Simulation summary

[r2SCAN] Sc3Fe2Si3 [Cmcm], neutral Fe vacancy, Fe-rich: unrelaxed defect formation energy = 1.52 eV, Δμ_tot = 2.1 Bohr magnetons
[r2SCAN] cubic Ag3PO4, neutral vacancy on the silver sublattice, Ag-rich: unrelaxed defect formation energy = 0.90 eV
[r2SCAN] Ba4Ir6O19 [I23], neutral vacancy on the barium sublattice, Ba-rich: unrelaxed defect formation energy = 9.07 eV, Δμ_tot = 0.9 Bohr magnetons
[r2SCAN] In(NO3)3 [Cc], neutral vacancy on the nitrogen sublattice, site 4a at 0.43 0.44 0.7, N-rich: unrelaxed defect formation energy = 7.22 eV, Δμ_tot = 1 Bohr magnetons
[r2SCAN+rVV10] AgInTeSe [I2_12_12_1], neutral vacancy on the selenium sublattice, Se-rich: unrelaxed defect formation energy = 3.32 eV, Δμ_tot = 0.0 Bohr magnetons
[r2SCAN+rVV10] LaGaBi2 [P6/mmm], neutral vacancy on the bismuth sublattice, site 1b at 0 0 0.5, Bi-rich: unrelaxed defect formation energy = 0.89 eV
[r2SCAN] BaLa2MnS5 [I4/mcm], neutral vacancy on the lanthanum sublattice, La-rich: unrelaxed defect formation energy = 9.01 eV
[r2SCAN] SrCuAs2O7 [P2_1/c], neutral vacancy on the oxygen sublattice, site 4e at 0.1 0.16 0.89, O-rich: unrelaxed defect formation energy = 2.64 eV, Δμ_tot = 0.0 Bohr magnetons